* Al2CaO6Si (P1): r2SCAN meta-GGA C24 -3.3 GPa, C25 18.5 GPa, C26 5.9 GPa, C34 -8.1 GPa, C35 15.2 GPa, C36 3.7 GPa